Task: estimate the DD-RSH-CAM result for substitutional N on the Se site (NSe) in Zn$_{4}$SeS$_{3}$ in P-43m (alloy with an ordered atomic arrangement) (remark: a charge may not be stable; a lower state may be missing; this method missed its lab check).
Answer: charge-state transition level (2+/1+) referenced to the VBM 0.27 eV and charge-state transition level (2+/1+) under the CBM 3.44 eV

Task: estimate the HISS result for a P–vacancy defect pair (PSi–VC) in 4H-SiC (C k site and Si k site, total magnetization 0 μB at defect charge +1 and 1 μB at 0, relaxed to a metastable local minimum at charge +1) (remark: this method missed its lab check).
Answer: charge-state transition level (1+/0) referenced to the VBM 2.39 eV and donor ionization energy (1+/0) 1.29 eV

Task: estimate the G0W0 from r2SCAN + r2SCAN relaxation energies result for substitutional Ba on the In site (BaIn) in indium aluminum phosphide InAl$_{3}$P$_{4}$ in P-43m (alloy with an ordered atomic arrangement) (remark: the host's gap may be too narrow; not converged with the cell's size; not checked against measurements).
Answer: charge-state transition level (1+/0) referenced to the VBM 0.85 eV and acceptor ionization energy (0/1−) 1.11 eV

Task: estimate the DD-RSH-CAM result for Nb on Be's site in wurtzite BeO in P63mc (remark: less sure for a partly filled d or f shell; the host's gap may be too wide).
Answer: charge-state transition level (3+/2+) referenced to the VBM 3.72 eV, charge-state transition level (3+/2+) under the CBM 7.95 eV, charge-state transition level (2+/1+) referenced to the VBM 4.91 eV, charge-state transition level (2+/1+) under the CBM 6.75 eV, charge-state transition level (1+/0) referenced to the VBM 7.76 eV and donor ionization energy (1+/0) 3.90 eV

Q: What does r2SCAN+rVV10 with HSE06 band edges give for substitutional Ni on the Zn site (NiZn) in magnesium zinc selenide MgZnSe$_{2}$ in P-4m2 (alloy with an ordered atomic arrangement) (remark: less sure for a partly filled d or f shell; the host's gap may be too narrow; this method missed its lab check)?
A: The charge-state transition level (1+/0) referenced to the VBM is 0.42 eV, the donor ionization energy (1+/0) is 2.52 eV, the acceptor ionization energy (0/1−) is 2.29 eV and the charge-state transition level (0/1−) under the CBM is 0.65 eV.

Q: What does DD-r2SCAN give for Ba on Hf's site next to S on O's site in monoclinic HfO2 in P21/c (in its lowest form at each charge) (remark: its two charges lie on unlike sites or axes; not checked against measurements)?
A: The charge-state transition level (2+/0) referenced to the VBM is 2.70 eV, the pressure coefficient of ε(+2/0) − E$_{V}$ is 0 meV/GPa and the pressure derivative of the (+2/0) level depth below the conduction-band minimum is 8 meV/GPa.

Task: estimate the G0W0 from r2SCAN + r2SCAN+rVV10 relaxation energies result for substitutional B on the Te site (BTe) in magnesium cadmium telluride Mg$_{3}$CdTe$_{4}$ in P-43m (alloy with an ordered atomic arrangement) (remark: spin-orbit coupling matters here, and is left out; the host's gap may be too narrow; not converged with the cell's size; not checked against measurements).
Answer: charge-state transition level (3+/2+) referenced to the VBM 0.95 eV

Q: What does HSE06 give for substitutional Ir on the Ga site (IrGa) in zinc-blende GaAs (total magnetic moment 0 μB for q = +2 and 1 μB for q = +1)?
A: The charge-state transition level (2+/1+) referenced to the VBM is 0.11 eV and the charge-state transition level (2+/1+) under the CBM is 1.24 eV.

Task: estimate the HSE06 result for Fe on Dy's site in Dy2O3 in Ia-3 (on the 8a site with 6 O neighbours at a mean 2.28 Å) (remark: less sure for a partly filled d or f shell; the host's gap may be too narrow; this method missed its lab check).
Answer: charge-state transition level (2+/1+) referenced to the VBM 0.65 eV, charge-state transition level (2+/1+) under the CBM 4.81 eV, charge-state transition level (1+/0) referenced to the VBM 0.94 eV, donor ionization energy (1+/0) 4.52 eV, acceptor ionization energy (0/1−) 3.43 eV and charge-state transition level (0/1−) under the CBM 2.03 eV

Task: estimate the DD-r2SCAN result for a P–vacancy defect pair (PSi–VSi) in zinc-blende SiGe (chemically ordered alloy, total spin moment of 1 μ_B in the 0 charge state and 2 μ_B in the -1 charge state) (remark: the spin is unsure; the same atoms are lower as another defect).
Answer: acceptor ionization energy (0/1−) 0.48 eV and charge-state transition level (0/1−) under the CBM 0.62 eV

Q: What does HSE06 give for an Au–In defect pair (AuSi–InSi) in diamond cubic Si in Fd-3m (global-minimum configuration found for each charge state) (remark: the spin is unsure)?
A: The acceptor ionization energy (0/1−) is 0.66 eV, the pressure coefficient of ε(0/-1) − E$_{V}$ is -3 meV/GPa and the pressure derivative of the (0/-1) level depth below the conduction-band minimum is -14 meV/GPa.

Q: What does r2SCAN give for a Ga–S defect pair (GaAl–SN) in wurtzite AlN in P6$_{3}$mc (global-minimum configuration found for each charge state) (remark: not checked against measurements)?
A: The charge-state transition level (1+/0) referenced to the VBM is 4.50 eV, the pressure coefficient of ε(+1/0) − E$_{V}$ is 16 meV/GPa and the pressure derivative of the (+1/0) level depth below the conduction-band minimum is 26 meV/GPa.

Q: What does r2SCAN with HSE06 band edges give for Ta on Si's site in ZrSiO4 in I41/amd (remark: spin-orbit coupling matters here, and is left out; less sure for a partly filled d or f shell; the host's gap may be too narrow; this method missed its lab check)?
A: The charge-state transition level (1+/0) referenced to the VBM is 5.17 eV and the donor ionization energy (1+/0) is 1.28 eV.

Task: estimate the HSE06 result for substitutional Mo on the Ga site (MoGa) in 3C-GaP (global-minimum configuration found for each charge state) (remark: not checked against measurements).
Answer: acceptor ionization energy (0/1−) 1.46 eV, pressure coefficient of ε(0/-1) − E$_{V}$ -7 meV/GPa and pressure derivative of the (0/-1) level depth below the conduction-band minimum -13 meV/GPa

Task: estimate the r2SCAN result for Sn interstitial in hydrogenated amorphous silicon carbonitride (a-SiCN:H, 21 at.% H) (cell average, taking the minimum-energy configuration from each cell) (remark: not checked against measurements; the glass is a bond-switching model; the guest binds to a flaw of the glass in some cells).
Answer: charge-state transition level (2+/0) referenced to the VBM 1.03 eV

Task: estimate the HISS result for substitutional Ge on the Hf site (GeHf) in hafnium zirconium oxide HfZrO$_{4}$ in Pc (total magnetic moment 1 μB for q = -1 and 0 μB for q = -2) (remark: one charge is never the lowest (negative U); this method missed its lab check).
Answer: charge-state transition level (1−/2−) referenced to the VBM 4.28 eV and charge-state transition level (1−/2−) under the CBM 2.21 eV

Task: estimate the r2SCAN with HSE06 band edges result for substitutional vanadium on the B site in zinc-blende BP (remark: less sure for a partly filled d or f shell; a charge may not be stable; this method missed its lab check).
Answer: charge-state transition level (1+/0) referenced to the VBM 0.09 eV and donor ionization energy (1+/0) 1.88 eV

Q: What does r2SCAN+rVV10 give for CO-for-S substitution in a free-standing octahedral (1T) HfS$_{2}$ monolayer (remark: the same atoms are lower as another defect; one charge is never the lowest in HSE06 (negative U); such values missed their lab check)?
A: The charge-state transition level (1+/0) referenced to the VBM is 0.54 eV, the donor ionization energy (1+/0) is 1.08 eV and the vacuum-referenced (+1/0) charge transition level is -6.17 eV.

Task: estimate the HSE06 result for interstitial O in hexagonal La2O3 in P-3m1 (net spin 1 μB at charge -1 and 0 μB at charge -2) (remark: one charge is never the lowest (negative U)).
Answer: charge-state transition level (1−/2−) referenced to the VBM 1.58 eV and charge-state transition level (1−/2−) under the CBM 3.66 eV

Q: What does HSE06 give for substitutional Br on the O site (BrO) in zircon-type HfSiO$_{4}$ (remark: the host's gap may be too narrow; this method missed its lab check)?
A: The charge-state transition level (1+/1−) referenced to the VBM is 4.97 eV and the charge-state transition level (1+/1−) under the CBM is 2.27 eV.

Q: What does r2SCAN with HSE06 band edges give for substitutional Se on the O site (SeO) in α-TeO$_{2}$ (remark: the host's gap may be too narrow)?
A: The charge-state transition level (2+/0) referenced to the VBM is 1.48 eV and the charge-state transition level (2+/0) under the CBM is 2.69 eV.

Q: What does r2SCAN give for an Al-site vacancy (VAl) in zinc-blende AlAs (μ$_{tot}$(q = +1) = 2 μB, μ$_{tot}$(q = 0) = 3 μB, q = +1 in a metastable atomic configuration) (remark: the same atoms are lower as another defect; may be a broken-symmetry spin state; the spin is unsure; one charge would lose its carrier to a band; this method missed its lab check)?
A: The charge-state transition level (1+/0) referenced to the VBM is -0.13 eV and the donor ionization energy (1+/0) is 1.94 eV.

Task: estimate the r2SCAN with HSE06 band edges result for substitutional Re on the Y site (ReY) in rhombohedral YOF (remark: spin-orbit coupling matters here, and is left out; less sure for a partly filled d or f shell; a charge may not be stable; an unsure finite-size correction; the carriers may be the host's own; the host's gap may be too narrow).
Answer: charge-state transition level (3−/4−) referenced to the VBM 6.35 eV and charge-state transition level (3−/4−) under the CBM 0.29 eV

Task: estimate the DD-RSH-CAM result for substitutional Au on the W site (AuW) in tungsten oxide WO$_{3}$ in P2$_{1}$/c (remark: spin-orbit coupling matters here, and is left out; less sure for a partly filled d or f shell).
Answer: charge-state transition level (0/3−) referenced to the VBM 2.41 eV and charge-state transition level (0/3−) under the CBM 1.45 eV